PBEsol on HSE06 geometries predicts that substitutional Cr (Cr_C) in cubic diamond (carbon) (charge -1, spin 1/2, about D2d symmetry, nucleus: C with 4 C at 1.54 to 1.56 Å, 2.96 Å from the atom with the most spin, mean of 4 alike) has an isotropic ¹³C hyperfine coupling constant of 0.80 MHz, an anisotropic ¹³C HFC A_aniso (A∥ = A_iso + 2A_aniso) of 0.85 MHz and a net spin within the atom's Voronoi cell of 0.001 electrons.